DFT results

At the mBEEF level, LaAl2SnSi in Cmcm, orthorhombic shows a calculated E_g of 0.00 eV.
According to SOGGA, Nb2Co3Zn2 in R-3m, rhombohedral has a calculated E_g of 0.00 eV.